Simulation summary

| Formula | Symmetry | Case | Theory | Remark | Result |
|---|---|---|---|---|---|
| HBr adsorbed on Ge(100)-(2×1), with one SH and one H on each dimer, and every SH on the same side of the row | - | coverage 0.78 per nm², intact | HSE06-D3//r²SCAN+rVV10 | not checked against measurements | adsorption energy (negative if bound) -0.39 eV |
| gas-phase dissociative electron attachment e⁻ + P(iPr)3 → P(iPr)2⁻ + iPr | - | - | PBE0-D3(BJ)//ωB97X-D3(BJ) | not checked against measurements | thermochemical threshold energy at 0 K 1.81 eV |
| 4H-SiC | - | complex formed by a C self-interstitial and interstitial H, net spin 1 μB at charge 0 and 0 μB at charge -1, in a metastable form at charge -1 | HISS | such barriers missed their lab check, and real ones can be far lower | classical capture barrier from the configuration-coordinate curves (electron capture at charge 0) 0.02 eV; Marcus capture barrier (electron capture at charge 0) 0.02 eV |
| In2O3 in the amorphous phase | - | In atom (bonded to 5 O; 3.39 Å from the defect) at an O vacancy holding one H (charge -1; as H on metal; the missing O was bonded to 3 In; nearest metals In at 1.7 Å, In at 1.9 Å, In at 2.2 Å, In at 3.3 Å and In at 3.7 Å) | LAK on r²SCAN geometries | such values missed their lab check, which had only other elements; a learned potential made the glass; the structure isn't a minimum in HSE06; it may ionize in a larger cell; metals trap two of the electrons, and in HSE06 such forms are almost never as stable as charge +1; the sign means little, as η is near 1 | quadrupole coupling C_Q of ¹¹⁵In -78 MHz |
| a-GaZnO (Ga:Zn = 5:1) | - | Ga atom (bonded to 4 O; 3.26 Å from the defect) at an O vacancy (charge +2; the missing O was bonded to 3 Ga; nearest metals Ga at 2.2 Å, Ga at 2.3 Å, Ga at 2.4 Å, Ga at 2.9 Å and Ga at 3.3 Å) | DFT-r2SCAN | not checked against measurements; a learned potential made the glass; without the cell's charged background, about 0.2 eV higher per unit of positive charge; with the core hole its sign may differ | initial-state Ga 1s binding-energy shift (relative to its element's mean in the defect-free film) 0.07 eV; initial-state Ga 1s binding-energy shift (relative to the same atom without the defect) 0.02 eV |
| amorphous multicomponent oxide with In, Ga and Zn cations in a mole ratio of 2:3:1 | - | O atom (bonded to 2 In and 2 Zn; 3.99 Å from the defect) at an O vacancy (charge +2; the missing O was bonded to 1 In, 2 Ga and 1 Zn; nearest metals Zn at 2.2 Å, Ga at 2.3 Å, Ga at 2.3 Å, In at 2.5 Å and Ga at 3.3 Å) | LAK on r²SCAN geometries | such values missed their lab check; a learned potential made the glass; includes a lasting rearrangement of the glass | quadrupole coupling C_Q of ¹⁷O 0.80 MHz |
| zircon-type HfSiO4 | - | complex formed by a P substitutional on Si and a P substitutional on Si, in its lowest form at each charge | DD-r²SCAN | the pair may not be bound; not checked against measurements | lowest principal value of the elastic dipole (positive if it expands the crystal) (charge +2, Fermi level at the valence band top) -10.8 eV; middle principal value of the elastic dipole (positive if it expands the crystal) (charge +2, Fermi level at the valence band top) -2.9 eV; highest principal value of the elastic dipole (positive if it expands the crystal) (charge +2, Fermi level at the valence band top) -2.8 eV |
| c-Si | - | complex formed by substitutional Au and interstitial Na, charge +1, spin 1/2, about Cs symmetry, nucleus: Na with 9 Si at 2.52 to 2.84 Å and 1 Au at 2.68 Å, part of the defect, 4.47 Å from the atom with the most spin | r²SCAN on HSE06 geometries | the ground state is unsure | quadrupole coupling eQVzz/h of ²³Na -0.42 MHz; net spin on the atom (in its Voronoi cell) 0.006 electrons |
| N_O substitutional defect near the Al2O3/Al0.25Ga0.75N(0001) interface | - | 1.7 Å into the amorphous Al2O3 from interface 2, the N face, (000-1), of Al0.25Ga0.75N against Al2O3, at a site bonded to 3 Al | DFT-HSE06 | one site in one model; a lower electronic state wasn't relaxed; includes a wider rearrangement of the stack; not converged with the cell's size; this method missed its lab check | effective correlation energy U (charge +2) 1.17 eV |
| amorphous In-Ga oxide (In:Ga = 1:2) | - | Ga atom (bonded to 6 O; 3.80 Å from the defect) at interstitial H (charge -1; as a hydroxyl; nearest metals Ga at 2.3 Å, Ga at 2.5 Å, Ga at 2.5 Å, Ga at 2.6 Å and In at 3.0 Å) | HSE06 on r²SCAN geometries | such values missed their lab check; a learned potential made the glass; metals trap two of the electrons, and in HSE06 such forms are almost never as stable as charge +1; includes a lasting rearrangement of the glass | quadrupole coupling C_Q of ⁷¹Ga -11.4 MHz |
| wurtzite AlN | P63mc | Ca on Al's site next to a vacancy of Al, net spin 1 μB at charge -1 and 2 μB at charge -2, in a metastable form at charge -2 | DD-r²SCAN | the pair isn't bound at some charges; such values missed their lab check | relaxation energy (charge -1, from the geometry of charge -2) 1.31 eV; Huang Rhys factor (charge -1, from the geometry of charge -2) 27; effective phonon energy (charge -1, along the -1/-2 configuration coordinate) 44 meV; relaxation energy (charge -2, from the geometry of charge -1) 1.30 eV; Huang Rhys factor (charge -2, from the geometry of charge -1) 25; effective phonon energy (charge -2, along the -1/-2 configuration coordinate) 46 meV |
| freestanding (100)-oriented tetragonal HfO2 (P42/nmc) thin film with a thickness of 8 cation layers | - | indexed on a 3.6 × 3.6 × 5.2 Å cell, with 4 H2O taken up on each face per 37 Å² cell | r²SCAN+rVV10 | not checked against measurements; it may have no barrier to the lower form; some molecules are loosely bound and turn easily; sensitive to the arrangement of H; only metastable; the k-mesh can miss a band edge | electron affinity (face with the lower vacuum level) 2.22 eV |
| the gas-phase ligand exchange SiF4 + TiCl4 → SiClF3 + TiCl3F | - | - | PW6B95-D3(BJ)//ωB97X-D3(BJ) | not checked against measurements | activation enthalpy at 298 K (from separated reactants, singlet path) 85.9 kJ/mol |
| reaction ScCp2Cl(g) + 10 SiHCl3(g) → ScSi(s) + 6 SiCl4(g) + 3 SiCl2(g) + 5 C2H2(g) + 9/2 H2(g) + HCl(g) | - | - | ωB97M(2) with measured sublimation enthalpies and rev-vdW-DF2's formation energy of the solid | the same calculation in ωB97M-V missed its lab check | reaction enthalpy at 298 K 16.89 eV |
| gas-phase dissociative ionization e⁻ + Pt(CO)2(NCMe) → Pt(CO)2⁺ + MeCN + 2 e⁻ | - | NCMe: acetonitrile | r²SCAN-D4//ωB97X-D3(BJ) | not checked against measurements | thermochemical threshold energy at 0 K 9.95 eV |
| gaseous W(CO)4(NCMe) | - | name: (acetonitrile)tetracarbonyltungsten | binary-encounter-Bethe (BEB) theory on Hartree-Fock orbitals with an ωB97M-V threshold | not checked against measurements | electron-impact ionization rate coefficient (Maxwellian electrons, kT = 2 eV) 8.8e-16 m³/s; electron-impact ionization rate coefficient (Maxwellian electrons, kT = 3 eV) 5.1e-15 m³/s; electron-impact ionization rate coefficient (Maxwellian electrons, kT = 5 eV) 2.7e-14 m³/s; electron-impact ionization rate coefficient (Maxwellian electrons, kT = 10 eV) 1.3e-13 m³/s |
| antipolar orthorhombic (Pbca) HfO2 with Ba on 6.25% of the cation sites and Nb on 12.5% of the cation sites | - | stress-free, one quasi-random Hf26Nb4Ba2O64 cell | DFT (LDA) | not checked against measurements | energy relative to the polar Pca21 phase -20.1 meV per formula unit |
| Mo | Im-3m | W-F pair (W on Mo's site and F off-centre on a vacant Mo site), 108-site supercell, 3.44 Å apart, on lattice sites 2.73 Å apart, sharing no host neighbours, F beside 5 Mo | DFT-r2SCAN | - | shortest F-Mo distance 2.18 Å; displacement of F off the lattice site 1.05 Å |
| hydroxylated rutile SnO2(110), with 4.7 terminal OH and 4.7 bridging OH per nm² | - | reaction O-GaCl2* + H2O → O-GaCl(OH)* + HCl (co-reactant's ligand exchange; following O-H* + GaCl3 → O-GaCl2* + HCl; the grafted Ga is bonded to one O and one OH of the surface), 1.29 nm² cell | RPBE//r²SCAN+rVV10 | not checked against measurements; sensitive to the slab's thickness | adsorption energy before reaction (negative if bound) -0.32 eV; reaction energy (from the separated reactants to the separated products) 0.41 eV; reaction energy (from the separated reactants to the separated products, at the best site found) 0.28 eV; reaction energy (from the separated reactants to the adsorbed products, before desorption) 0.50 eV; desorption energy of the gaseous product -0.09 eV |
| a-InZnO (In:Zn = 1:1) | - | Zn atom (neighbours O at 1.96, 1.99, 1.99 and 2.08 Å; nearest metal Zn at 2.94 Å; 2.26 Å from the defect) at an O vacancy (charge +2; the missing O was bonded to 2 In and 2 Zn; nearest metals In at 2.2 Å, Zn at 2.3 Å, Zn at 2.5 Å, In at 2.7 Å and Zn at 2.9 Å) | LAK on r²SCAN geometries | such values missed their lab check; a learned potential made the glass; includes a lasting rearrangement of the glass | quadrupole coupling C_Q of ⁶⁷Zn 18.6 MHz; field-gradient asymmetry η 0.52 |
| amorphous Al2O3 with no adsorbates or capping groups | - | etch step *AlBr + HBr(g) → *AlBr-Br + H (on 1 Br) (HBr splitting its H-Br bond; once the site has reacted with 1 HBr), at a site with one Al that starts bonded to O at 1.71, O at 1.79, O at 1.82 and Br at 2.27 Å, 1.11 nm² cell | rev-vdW-DF2//r²SCAN+rVV10 | not checked against measurements; a lower path may exist; one patch of a glass that a learned potential made | activation barrier (from the adsorbed state) 0.89 eV; transition-state energy (relative to the separated reactants) 0.26 eV |
| a-GaZnO (Ga:Zn = 1:2) | - | Zn atom (bonded to 4 O; 3.24 Å from the defect) at an O vacancy (charge +2; the missing O was bonded to 1 Ga and 2 Zn; nearest metals Zn at 1.7 Å, Ga at 2.6 Å, Zn at 3.1 Å, Zn at 3.2 Å and Ga at 3.3 Å) | DFT-r2SCAN | such values missed their lab check; a learned potential made the glass | quadrupole coupling C_Q of ⁶⁷Zn 23.8 MHz; field-gradient asymmetry η 0.37 |
| solid Zn(C8H14NO)2 (C8H14NO has SMILES CC([O-])=CC(C)=NC(C)C) | - | molecular crystal, space group Iba2, 4 formula units per primitive cell | r²SCAN+rVV10//rev-vdW-DF2 | the same calculation in rev-vdW-DF2 missed its lab check on differences between like compounds; melting and decomposition are ignored | log10 of the vapor pressure in Pa (25 °C) -6.6; log10 of the vapor pressure in Pa (125 °C) -0.4; log10 of the vapor pressure in Pa (175 °C) 1.6; log10 of the vapor pressure in Pa (225 °C) 3.2; sublimation temperature at a vapor pressure of 1 Torr 463 K |
| CHCCHCC* dissociation to CHCC* and CHC* on Al–Ir-terminated IrAl(110) with an adlayer of 15.6 Al atoms nm⁻² | - | 1.02 nm² cell | RPBE//rev-vdW-DF2 | the barrier may be too high, as the path starts above the reactants' lowest state; the surface itself rearranges | energy of the transition state less that on the clean surface, both relative to the gas -0.33 eV |
| H loss from Ta(CH3)3Cl2* to give Ta(CH2)(CH3)2Cl2* and H* on the Si-terminated (10-12) facet of TaSi2 already carrying 7.9 Cl adatoms per nm² | - | 1.53 nm² cell | optB88-vdW//rev-vdW-DF2 | the same calculation in rev-vdW-DF2 missed its lab check on clean surfaces' barriers; the surface itself rearranges; counts from the reactant's rearranged layer; the top may be too high, as its layer is in a higher form than the reactant's; may include a further rebuilding of the surface | energy of the transition state relative to the gas-phase reactant 1.78 eV |
| Pd_2 on clean TiC(100) | - | lowest form found, unreacted with the surface | RPBE | the same calculation in r2SCAN+rVV10 missed its lab check; this method wrongly makes the bulk metal magnetic | energy per atom relative to the bulk metal 0.39 eV |
| gas-phase dissociative ionization e⁻ + LaCp2H → LaCpH + Cp⁺ + 2 e⁻ | - | - | PBE0-D3(BJ)//ωB97X-D3(BJ) | not checked against measurements | thermochemical threshold energy at 0 K 12.46 eV |
| bare Cu(111) slab | - | C atom (in C2H5; bonded to 3 H and C; one of 2 alike) of the adsorbed product of the step ZnEt* → Zn* + Et* (earlier: ZnEt2 dissociates at its bond to Et), coverage 1.14 per nm² | PBEsol ΔSCF on r²SCAN+rVV10 geometries | its lab check passed, but had no case like this; the product may have lower forms | core-level C 1s binding energy (from the Fermi level, calibrated to one measured line) 284.37 eV |
| amorphous In-Ga-Zn oxide (In:Ga:Zn = 1:2:1) | - | O atom (bonded to 1 In and 2 Ga; 3.62 Å from the defect) at an O vacancy (charge 0; the missing O was bonded to 1 In, 1 Ga and 1 Zn; nearest metals Ga at 1.7 Å, Zn at 1.7 Å, In at 2.9 Å, Ga at 3.1 Å and Ga at 3.2 Å) | DFT-r2SCAN | such values missed their lab check; a learned potential made the glass; includes a lasting rearrangement of the glass | quadrupole coupling C_Q of ¹⁷O 5.06 MHz; field-gradient asymmetry η 0.74 |
| La2Si2O7 glass | - | reaction La-O + HBr → La-Br + H-O of one molecule with one La-O bond, at one 2.46 Å bond picked as typical, with the attacked La bonded to 6 O, and the leaving O to 1 Si and 2 La at angles of 120° and 132° to the bond | r²SCAN+rVV10 | a learned potential made the glass | theoretical gap of the cell at Γ (before the molecule comes) 4.59 eV |
| a-InZnO (In:Zn = 1:3) | - | O atom (bonded to 1 In and 3 Zn; 3.40 Å from the defect) at an O vacancy with one H 3.9 Å away (charge -1; as H on metal; the missing O was bonded to 1 In and 3 Zn; the metals nearest to the vacant site are Zn at 1.5 Å, Zn at 1.7 Å, Zn at 1.8 Å, Zn at 2.6 Å and Zn at 2.9 Å) | DFT-r2SCAN | not checked against measurements; a learned potential made the glass; metals trap two of the electrons, and in HSE06 such forms are almost never as stable as charge +1; without the cell's charged background, about 0.2 eV higher per unit of positive charge; with the core hole its sign may differ | initial-state O 1s binding-energy shift (relative to its element's mean in the defect-free film) -0.33 eV; initial-state O 1s binding-energy shift (relative to the same atom without the defect) -0.16 eV |
| Co diffusion along the Σ5 (210)[001] symmetric tilt grain boundary in fcc Ir | - | - | RPBE | the same calculation in r2SCAN missed its lab check | migration barrier of the pair of substitutional Co and a vacancy on Ir sites (along [001]) 1.46 eV; migration barrier of the pair of substitutional Co and a vacancy on Ir sites (along [1-20]) 1.68 eV; migration barrier of the Co interstitial or interstitialcy (along [001]) 1.65 eV; migration barrier of the Co interstitial or interstitialcy (along [1-20]) 2.18 eV |